Calculated properties

DD-PBE0 on HSE06 geometries predicts that the point defect Pt$_{Al}$ in alpha-Al$_{2}$O$_{3}$ (#167) (charge +2, spin 1/2, about C1 symmetry, nucleus: Pt with 6 O at 1.90 to 1.98 Å, part of the defect and with the most spin) has a Voronoi spin population of the atom of 0.380 electrons. r2SCAN on r2SCAN+rVV10 geometries gives 2H-WSe$_{2}$:Os (P63/mmc, [Os] = 6.7×10²⁰ cm⁻³, 4.17% of W sites) (bulk layered, fixed cell of the undoped crystal (r2SCAN+rVV10), periodic neutral dopants, C2v site, SOC excluded) (remark: not checked against measurements; one dopant per cell can't show mixed charge states) a ratio of free-carrier concentration in the host bands to dopant concentration of 0.00.